Simulation summary

crystal	case	theory	remark	result
polar orthorhombic (Pca21) ZrO2 with Sr on 3.12% of the cation sites and compensating vacancies on 1.56% of the O sites	(111) film at 0% biaxial strain, one quasi-random Zr31SrO63 cell	DFT (r2SCAN)	not checked against measurements	mean static permittivity (at fixed strain) 26.0; static permittivity normal to the film (at fixed strain) 26.5; mean optical permittivity 4.97; static permittivity along the long axis a (at fixed strain) 22.1; static permittivity along b (at fixed strain) 27.4; static permittivity along the polar axis c (at fixed strain) 28.5
Ruddlesden-Popper Sr₂TiO₄ supercell (4 f.u.) in which Zr replaces 1 of the Ti atoms	stress-free, space group P4/m, the ideal Ruddlesden-Popper cell's axes a ≤ b, single domain at 0 K and fixed strain	DFT (LDA)	the same calculation in r2SCAN+rVV10 missed its lab check	mean static permittivity 60.8; static permittivity along a 82.1; static permittivity along b 82.1; static permittivity along c 18.3
Sb-doped, O-deficient tetragonal Hf₀.₅Zr₀.₅O₂ (P42/nmc) with Sb on 18.8% of cation sites and compensating vacancies on 4.69% of O sites	unstressed, disorder represented by a single Hf₁₃Zr₁₃Sb₆O₆₁ quasirandom cell	DFT (PBEsol)	the same calculation in r2SCAN+rVV10 missed its lab check; the tetragonal cell is distorted, and is tetragonal only on average; the cell is held, and may deform if free	mean static permittivity (at fixed strain) 51.9; lowest principal static permittivity (at fixed strain) 34.7; middle principal static permittivity (at fixed strain) 42.3; highest principal static permittivity (at fixed strain) 78.8
tetragonal (P42/nmc) Hf0.5Zr0.5O2	clamped to the polar phase's (101) plane at +3% biaxial strain, in its own lowest orientation, one quasi-random Hf16Zr16O64 cell	r2SCAN+rVV10	this method missed its lab check; the tetragonal cell is distorted, and is tetragonal only on average	mean static permittivity (at fixed strain) 27.4; static permittivity normal to the film (at fixed strain, with its fourfold axis at about 45° to the film's normal) 24.3; lowest principal static permittivity (at fixed strain) 18.9; middle principal static permittivity (at fixed strain) 30.7; highest principal static permittivity (at fixed strain) 32.6
Y/Nb co-doped tetragonal ZrO₂ (P42/nmc) with 6.25% Y and 6.25% Nb on the cation sites	epitaxially strained to the (001) plane of the polar phase at -2% biaxial strain, in its own lowest-energy orientation, single Zr₂₈Y₂Nb₂O₆₄ SQS	r2SCAN+rVV10	this method missed its lab check	mean static permittivity (at fixed strain) 39.5; static permittivity normal to the film (at fixed strain, with its fourfold axis along the film's normal) 20.6; lowest principal static permittivity (at fixed strain) 20.6; middle principal static permittivity (at fixed strain) 48.1; highest principal static permittivity (at fixed strain) 49.7
(Ca, H) co-doped rutile TiO₂ (1 Ti-site Ca and 2 interstitial H in 8 f.u.)	lowest-energy configuration found, relaxed at zero stress, space group Cm, ideal rutile axes a ≤ b, single domain, clamped, 0 K	DFT (PBEsol)	the same calculation in r2SCAN+rVV10 missed its lab check; undoped rutile TiO2 comes out much too soft	mean static permittivity 64.1; static permittivity along a 61.4; static permittivity along b 78.5; static permittivity along c 52.5
polar o-Hf₀.₅Zr₀.₅O₂ co-doped on the cation sublattice with Ga (12.5%) and Ta (12.5%)	unstressed, disorder represented by a single Hf₁₂Zr₁₂Ga₄Ta₄O₆₄ quasirandom cell	DFT (r2SCAN)	the polar phase is strongly distorted	mean static permittivity (at fixed strain) 33.0; static permittivity along the long axis a (at fixed strain) 19.0; static permittivity along b (at fixed strain) 35.8; static permittivity along the polar axis c (at fixed strain) 44.3
polar orthorhombic ZrO₂ whose cation sites are 12.5% La and 6.25% Ge, with 3.12% of the O sites vacant to compensate	unstressed, disorder represented by a single Zr₂₆La₄Ge₂O₆₂ quasirandom cell	DFT (PBEsol)	the polar phase is strongly distorted; a more distorted form of the stress-free polar phase is lower	mean static permittivity (at fixed strain) 28.3; static permittivity along the long axis a (at fixed strain) 24.1; static permittivity along b (at fixed strain) 29.4; static permittivity along the polar axis c (at fixed strain) 31.3
SrSnO₃ in its perovskite form	+2% biaxial strain in the (001) film plane, Pnma symmetry, pseudocubic axes a ≤ b, one domain, cell shape and volume fixed, 0 K	DFT (LDA)	not checked against measurements	mean static permittivity 17.1; static permittivity normal to the film 16.0; static permittivity along a 17.7; static permittivity along b 17.7; static permittivity along c 16.0
Hf₀.₅Zr₀.₅O₂:Ba (Pca2₁, 3.12% cation-site substitution, 1.56% of O sites vacant for charge balance)	(111) thin film under -2% biaxial strain, one quasirandom Zr₁₆Hf₁₅BaO₆₃ supercell	DFT (PBEsol)	not checked against measurements	mean static permittivity (at fixed strain) 23.5; static permittivity normal to the film (at fixed strain) 25.0; mean optical permittivity 5.32; static permittivity along the long axis a (at fixed strain) 20.6; static permittivity along b (at fixed strain) 24.5; static permittivity along the polar axis c (at fixed strain) 25.5
Ca-doped, O-deficient tetragonal HfO₂ (P42/nmc) with Ca on 3.12% of cation sites and compensating vacancies on 1.56% of O sites	epitaxially strained to the (001) plane of the polar phase at -3% biaxial strain, in its own lowest-energy orientation, single Hf₃₁CaO₆₃ SQS	DFT (PBEsol)	the same calculation in r2SCAN+rVV10 missed its lab check	mean static permittivity (at fixed strain) 59.7; static permittivity normal to the film (at fixed strain, with its fourfold axis along the film's normal) 19.2; lowest principal static permittivity (at fixed strain) 19.1; middle principal static permittivity (at fixed strain) 61.1; highest principal static permittivity (at fixed strain) 99.1
TiO₂/SnO₂ superlattice (rutile phase, (100) stacking)	3 and 3 cation planes in turn, stress-free, space group P2, the ideal rutile cell's axes, single domain at 0 K and fixed strain	DFT (PBEsol)	the same calculation in r2SCAN+rVV10 missed its lab check; the cell is polar, so this may be a frozen ferroelectric's response; undoped rutile TiO2 comes out much too soft	mean static permittivity 30.6; static permittivity normal to the layers 21.9; static permittivity along a 21.9; static permittivity along b 36.9; static permittivity along c 32.8